Computed values

We ran r2SCAN meta-GGA on Ga5IrTi3 (P-62m, hexagonal) and found that its density of states within about 0.2 eV of the Fermi energy is 0.636 states/eV per atom. When PbAlMn2 (I4mm, tetragonal) is calculated with r2SCAN meta-GGA, the density of states within about 0.2 eV of the Fermi energy is 0.721 states/eV per atom and the average Fermi velocity is 1.956 10⁵ m/s. We ran WC on BaTeSe2 (P4mm, tetragonal) (biaxially strained by +2% in the (001) plane, cell otherwise fixed) (remark: doubtful: the k-points may have missed a band edge, or a crossing of bands) and found that its density of states within about 0.2 eV of the Fermi energy is 0.102 states/eV per atom. When AlCaBa2 (P4mm, tetragonal) (using the Sr2CaAl cell parameters) is calculated with vdW-DF-C09, the density of states within about 0.2 eV of the Fermi energy is 1.119 states/eV per atom and the average Fermi velocity is 2.877 10⁵ m/s. We ran r2SCAN meta-GGA on BiSc2Se (R-3m, rhombohedral) (using the In2BiSe cell parameters) and found that its density of states within about 0.2 eV of the Fermi energy is 0.656 states/eV per atom and its average Fermi velocity is 3.563 10⁵ m/s. When Nb2Ta2CN (Imm2, orthorhombic) is calculated with r2SCAN meta-GGA, the density of states within about 0.2 eV of the Fermi energy is 0.740 states/eV per atom, the ħω_p (directional average) is 3.446 eV and the direction-averaged ρλ is 12.63 10⁻¹⁶ Ω m². When GaNi2V (P4/mmm, tetragonal) is calculated with AM05, the density of states within about 0.2 eV of the Fermi energy is 0.961 states/eV per atom and the average Fermi velocity is 3.103 10⁵ m/s. We ran r²SCAN+D3(BJ) on beta-AuSe (+0.5% [001] uniaxial strain) and found that its density of states within about 0.2 eV of the Fermi energy is 0.050 states/eV per atom.